Computed values

crystal  space group  method  states at the Fermi level [per eV per atom]
YCu2In  No. 194  DFT-r2SCAN  0.58
PtAu2  No. 164  DFT-r2SCAN  0.41
Ni2Zn3Sn2  P63/mmc  DFT-r2SCAN  0.28
ordered Ba0.5Ca0.5Si2  No. 55  DFT-r2SCAN  0.45
V5Ni4Pd  P4/mmm  DFT-r2SCAN  0.81
La3Ni4Si4  No. 71  DFT-r2SCAN  0.79
Mo2Pd6Pt  C2/m  DFT-r2SCAN  0.88
Pd6Ga2As  No. 189  DFT-r2SCAN  0.35
CoNi2Pd3  No. 59  DFT-r2SCAN  0.68
Zr5Sb4  P63/mcm  DFT-r2SCAN  0.70
V8Ga2Al  No. 12  DFT-r2SCAN  0.53
V3Rh  No. 71  DFT-r2SCAN  0.82